First-principles data

VTa5C3 [P3m1], v_Ta^0 center (site 2 of 5), 36-atom supercell by DFT-HSE06 => D(E) averaged from about 0.4 eV below to about 0.4 eV above E_F 0.254 states/eV per atom
Rb5Cl4I [C2/m] by DFT-PBEsol (remark: without LO-TO splitting) => highest optical phonon frequency at Γ 136 cm⁻¹
Pt2YbB(11-20) [P6222], film thickness 6.2 Å by DFT-HSE06 => computed E_gap 0.00 eV
infinite-layer CuSrO2, Te_Cu center, 1/8 substitution by DFT-HSE06 => ΔE_sub -0.38 eV